Simulation summary

Within DFT (r2SCAN), one O atom captured by the W monovacancy in W₂C in P3̄1m, No. 162 (O coordinated by 3 W and 1 C) is found to have a shortest O-W distance of 2.00 Å, a shortest O-C distance of 2.31 Å and a distance of O from the nearest ideal W site (a vacated one) of 1.45 Å.